Calculated properties

compound & space group & method & shear modulus [GPa] & Young's modulus [GPa] & Poisson ratio & density [g/cm³] & hydrostatic bulk modulus [GPa] & universal anisotropy index \\
\hline
rhombohedral PtO$_{2}$N$_{2}$ & R$\bar{3}$m, No. 166 & r2SCAN+rVV10 & 22.5 & 58.1 & 0.29 & 6.33 & 24.4 & 56 \\
orthorhombic SrBa$_{2}$Te$_{3}$ & Immm, No. 71 & r2SCAN+rVV10 & 19.8 & 49.7 & 0.25 & 5.01 & 33.6 & 1.4 \\
Li2Ni3(P2O7)2 & P21/c & r2SCAN+U & 52.5 & 132 & 0.26 & 3.63 & 90.7 & 0.49 \\
KInS2 & C2/c & r2SCAN+rVV10 & 8.6 & 23.4 & 0.37 & 3.27 & 28.3 & 5.2 \\